First-principles data

According to r2SCAN+U, Co₂CaF₆ [No. 162] (remark: the magnetic order is undecided) has a maximum local magnetic moment of 2.65 μB, a saturation magnetisation μ_0M_s of 0.59 T and a min(E_non-FM) − E_FM of 0.0 meV per magnetic atom.